Calculated properties

ZrSiO<sub>4</sub> (I4<sub>1</sub>/amd), H<sub>i</sub>-V<sub>O</sub> associate, charge state +1, Cs symmetry; HSE06 at r2SCAN's lattice (remark: the H fills the vacancy); bond length r(H–Si) in the defect centre 1.524 Å